Calculated properties

Formula  Space group  System  Functional  Density of states within about 0.2 eV of the Fermi level [states/eV per atom]
Ba₄BiSb  #107  (100) surface, 10.7 Å thick layer  GGA-PBE  0.657
IrRh₂Sn  #139  (100) surface, 5.9 Å thick layer  r²SCAN  0.811
TiW  Cmmm  (010) surface, 6.8 Å film  WC  1.543
Sc₂PtLi  #225  (110) surface, 9.3 Å thick layer  GGA-PBE  1.044